Simulation summary

ordered GaSb<sub>0.5</sub>As<sub>0.5</sub> in P3m1; PBE+D3(BJ); calculated band gap 0.00 eV [expt.: GaSb0.5As0.5 (alloy, F-43m): band gap = 0.81 eV]
Si2CGe in I-42d, +1.5% biaxial strain in the (100) plane; PBEsol; c-axis length 9.763 angstrom; density ρ 3.848 g cm⁻³; mean nearest-neighbor separation 2.059 angstrom; distance from germanium to the closest atom in its first coordination shell 2.374 angstrom; longest Ge bond length in the first coordination shell 2.379 angstrom; strain perpendicular to the (100) plane -1.141 %
Zr<sub>4</sub>TaC<sub>5</sub> in I4/mmm, ε_[100] = -1.6%, uniaxial; SevenNet-0 (machine-learned potential); mean atomic volume 12.6 Å³ per atom
AuPdSn<sub>2</sub> in P-3m1; LDA; density ρ 10.97 g cm⁻³; mean nearest-neighbor separation 2.733 angstrom; lattice constant a 4.116 angstrom; c-axis length 5.578 angstrom; ⟨d⟩ from the Pd site to its 8 NNs 2.733 angstrom
ordered BaS<sub>0.5</sub>Te<sub>0.5</sub> in R-3m; HSE06@PBE; calculated minimum direct band gap 2.683 eV
GaBiI in P-3m1; r²SCAN+rVV10 (remark: doubtful); density of electronic states g(E) within roughly 0.2 eV on either side of the Fermi level 0.369 states/eV per atom
rock-salt ZrN in Fm-3m, at 5 GPa; SevenNet-l3i5 (machine-learned potential) (remark: without LO-TO splitting); maximum zone-center phonon frequency (no LO-TO splitting) 479 cm^-1
Ni<sub>3</sub>AgInBi in P3m1; PET-OMat-S (machine-learned potential); enthalpy of formation 0.10 eV/atom